When the symmetric Σ11 coincidence site lattice boundary with boundary plane (113) and tilt axis [11̄0] in face-centred cubic rhodium is calculated with r²SCAN (remark: this method missed its lab check), the grain-boundary energy, γGB is 0.516 J/m2 and the interfacial excess volume per unit area is 0.12 Å.
We ran PBE0-D3(BJ) on the gas-phase reaction GeCl4(NHMe2) → GeCl4 + HNMe2 (remark: not checked against measurements) and found that its bond dissociation enthalpy (BDE) at 298 K is 32.7 kJ/mol and its reaction entropy at 298 K and 1 bar is 162 J/(mol K).